Computed values

| crystal | symmetry | case | method | result | experimental value |
|---|---|---|---|---|---|
| germanium monoselenide | P63mc | - | HSE06 | energy of formation -0.17 eV per atom | GeSe (Pnma): formation enthalpy = -50.3 kJ/mol, or -0.26066 eV/atom (298.15 K) |
| rock-salt germanium monosulfide | Fm-3m | - | r²SCAN | energy of formation -0.14 eV per atom | GeS (Pnma): formation enthalpy = -69 kJ/mol, or -0.358 eV/atom (298 K) |
| Au3Ac3As4 | I-43d | - | r²SCAN, at 300 K with vibrations | volume at 300 K with vibrations by r2SCAN 26.06 Å³ per atom | - |
| gallium niobate | C2/m | - | r²SCAN+rVV10 | density 5.06 g/cm³; energy above competing phases 22 meV/atom; cohesive energy 6.11 eV/atom | - |
| Fe5O6 | P-1 | - | r²SCAN+U | calculated band gap 1.36 eV | - |
| LiLuF4 | I41/amd | - | HSE06 | calculated band gap 9.77 eV | LiLuF4 (scheelite, I41/a): band gap = 10.4 eV (single crystal) |
| Be2OsFe2Si3 | P4/mmm | - | r²SCAN | volume 10.5 Å³ per atom | - |
| Au3Hf2 | I4/mmm | - | r²SCAN+rVV10 | density 16.94 g/cm³; energy above competing phases 64 meV/atom; cohesive energy 5.51 eV/atom; states at Fermi level 0.65 per eV per atom | - |
| GeSiB5 | C2 | (10-1) surface | r²SCAN+rVV10 | surface energy 2.43 J/m² | - |
| Ag6Ge4Si6P12S | I-43m | - | r²SCAN | energy of formation -0.14 eV per atom | - |
| Zn11Se10 | P-4m2 | - | r²SCAN+rVV10 | volume 23.2 Å³ per atom | - |
| Pt3K4S5 | P63/mcm | - | r²SCAN | shear modulus 12 GPa; Young's modulus 31 GPa | - |